## reaction Rh(MeCp)(chd)* → Rh(MeCp)* + chd* on Rh(111) precovered with 7.6 O per nm², 1.57 nm² cell, chd: 1,3-cyclohexadiene
rev-vdW-DF2 results
remark: this method missed its lab check on clean surfaces' barriers; includes a transfer of charge that depends on the cell, and is probably overstated; the layer has a lower arrangement that the search missed; the search may have missed a lower arrangement of the layer; DFT didn't follow the whole path
forward barrier E_a,fwd, referenced to the adsorbed reactant: 0.73 eV